Computed values

formula; system; theory; remark; result
c-silicon; Ti interstitial defect (Ti_i), charge +2, spin 1, about C3v symmetry, nucleus: Ti with 10 Si at 2.48 to 2.81 Å, part of the defect and with the most spin; HSE06; "transition-metal guests' couplings missed their lab check; the orbital term is left out, and may be large"; axial ⁴⁷Ti hyperfine coupling b (A∥ = a + 2b) 2.72 MHz
fluorinated bixbyite Y2O3(111) surface (3.1 bridging F/nm²); "surface Y atom (bonded to 5 O and F; 1.2 Å below the surface's top heavy atom; one of 7 alike)"; r2SCAN ΔSCF on r2SCAN+rVV10 geometries; "its lab check passed, but had no case like this; less sure for a transition metal in a compound"; "core-level Y 3d5/2 binding-energy shift (relative to the substrate's own line) 0.46 eV; initial-state part of the Y 3d5/2 shift (relative to the substrate's own line) 0.36 eV; final-state (screening) part of the Y 3d5/2 shift (relative to the substrate's own line) 0.10 eV"
CoSi(100) slab with one S atom substituted at the Co site 3.0 Å below its Co/Si-terminated surface; S shifts off the site during geometry optimization; RPBE on rescaled rev-vdW-DF2 geometries; the same calculation in rev-vdW-DF2 missed its lab check on pure metals; segregation energy (from the like site 4.3 Å deep, negative if this site is favored) -0.88 eV
gas-phase reaction AlHBr2 → AlBr2 + H; -; CCSD(T)//PBE0-D3(BJ); not checked against measurements; reaction enthalpy at 298 K 347.2 kJ/mol